DFT results

| Crystal | System | Functional | Remark | Distance between neighboring atomic planes at the interface of layers 1 and 2 from the bottom [angstrom] | Distance between neighboring atomic planes at the interface of layers 2 and 3 from the bottom [angstrom] | Distance between neighboring atomic planes at the interface of layers 3 and 4 from the bottom [angstrom] | Distance between neighboring atomic planes at the interface of layers 4 and 5 from the bottom [angstrom] |
|---|---|---|---|---|---|---|---|
| 5-layer stack of BN in Ab Ca Ac Cb Bc stacking | sites lettered from the bottom, anions in capitals | rev-vdW-DF2 | not checked against measurements | 3.269 | 3.271 | 3.259 | 3.288 |